Simulation summary

ordered Mn2FeSn0.5Si0.5 (P-4m2) by r²SCAN => volume 13.9 Å³ per atom